| formula | case | functional | remark | initial-state contribution to the In 1s binding energy shift from the average over In atoms in the defect-free film [eV] | initial-state In 1s core-level binding energy shift relative to the same atom in the defect-free structure [eV] |
|---|---|---|---|---|---|
| amorphous In-Ga-Zn oxide (In:Ga:Zn = 3:1:1) | In atom (bonded to 5 O; 3.62 Å from the defect) at an O vacancy holding one H (charge +1; as H on metal; the missing O was bonded to 3 In; nearest metals In at 2.0 Å, In at 2.1 Å, In at 2.3 Å, Zn at 2.8 Å and Ga at 3.3 Å) | r2SCAN | not checked against measurements; a learned potential made the glass; includes a lasting rearrangement of the glass; without the cell's charged background, about 0.2 eV higher per unit of positive charge; with the core hole its sign may differ | -0.02 | -0.09 |
| amorphous In-Ga oxide (In:Ga = 2:1) | In atom (bonded to 6 O; 3.50 Å from the defect) at an O vacancy (charge +2; the missing O was bonded to 4 In; nearest metals In at 2.2 Å, In at 2.4 Å, In at 2.6 Å, In at 2.7 Å and In at 3.5 Å) | r2SCAN | not checked against measurements; a learned potential made the glass; without the cell's charged background, about 0.2 eV higher per unit of positive charge; with the core hole its sign may differ | -0.18 | 0.34 |